| formula | system | theory | result |
|---|---|---|---|
| B in-diffusion saddle point at the (10-10)-oriented Ru surface | 1.4 B/nm², most stable subsurface site at depth ≤ 2.15 Å ↔ most stable site at depth 2.15–4.3 Å | rev-vdW-DF2 | ν⊥(B) (lower of two modes perpendicular to the path, fixed host) 493 cm-1; larger of the two boron normal-mode frequencies transverse to the reaction path with the host immobilized 997 cm-1 |
| interstitial boron under the surface of ferromagnetic nickel(100) | B areal density 1.8 nm⁻², energetically preferred site between 2.15 and 4.3 Å deep | rev-vdW-DF2 | B vibrational frequency (lowest of three modes, frozen lattice) 617 cm-1; wavenumber ν̃ of the second highest of three localised boron vibrations in a static lattice 666 cm-1; frequency ν of the stiffest of the three localized B modes with the host held fixed 669 cm-1 |